DD-PBE0 on r²SCAN geometries predicts that an Mn atom dissolved interstitially in amorphous SiO2 (ground-state site in each structural model, averaged over models) (remark: not checked against measurements; a learned potential made the glass) has a (3+/2+) level relative to the valence band maximum of 0.29 eV, a (2+/+) level relative to the valence band maximum of 5.90 eV and a (+/0) level relative to the valence band maximum of 6.62 eV.

DFT-r2SCAN predicts that silver at a substitutional site in silicon (lowest-energy configuration for each charge state) (remark: the spin is unsure) has a (0/-) level relative to the valence band maximum of 0.49 eV, a shift per unit pressure of the (0/-1) defect level measured from the valence band edge, E_T − E_V of -10 meV/GPa and a d[E_C − ε(0/-1)]/dP of -8 meV/GPa. In the lab, Si (Fd-3m) shows a defect level above the valence band of 0.34 eV (for Ag, 300 K, acceptor).